DFT results

According to r2SCAN+rVV10, the ligand transfer F* + BCl3 → Cl* + BFCl2, which hands Cl to a top La atom (originally bonded to 9 F; already with 1 Cl in place of as many F) on LaF₃(0001) surface (1.33 nm² supercell) (remark: not checked against measurements) has a lowest bound-state energy found, referenced to the separated reactants of -2.01 eV.